DFT results

CrCdBO4 (#37) by r²SCAN -> maximum site-projected spin moment 2.840 μB
hexagonal FeSe by HSE03 -> maximum site-projected spin moment 3.506 μB